Simulation summary

When BiAs2S4 in P1 is calculated with r2SCAN+rVV10, the hole mass (at 23° from [110]) is 0.98 m_e, the hole mass (at 13° from [1−1−1]) is 1.2 m_e and the hole mass (at 21° from [01−1]) is 2.5 m_e.
When Cs2Pt(IO3)6 in R-3 is calculated with r2SCAN, the hole mass (in the ab plane) is 7.6 m_e and the hole mass (along c) is 8.4 m_e.